At the HSE06 level, Lu2ScAlO6 (space group C2/m) shows a computed band gap of 5.55 eV.

According to HSE06, In3AsSb2 (space group P-3m1) (P3m1 order with 17% unlike pairs) (remark: doubtful: it includes the strain energy of another functional's geometry) has a formation energy of -0.03 eV/atom.

At the PBEsol level, TiB2 (space group R-3m) shows a density of states within about 0.2 eV of the Fermi level of 0.389 states/eV per atom.

According to mBEEF, LaYTi2O6 (space group P4/mmm) has a computed band gap of 0.00 eV.

At the LDA level, RhCoPtAl (space group Pmmm) (spins up-up-down) shows a largest spin moment on one atom of 1.272 μB and an energy relative to the parallel start of -12.73 meV per Co atom.

At the PBEsol level, TaMnPd6 (space group P4/mmm) (at 10 GPa) shows a transverse speed of sound in a polycrystal of 2.901 km/s and an elastic Debye temperature of 400.5 K.

According to r2SCAN, SrRuFeO6 (space group P-31c) has an electron effective mass of 2.92 m_e.

At the r2SCAN+D3(BJ) level, Sc2Si4O11 (space group P-1) (-1.6% uniaxial strain along [100]) shows an electron effective mass of 1.55 m_e.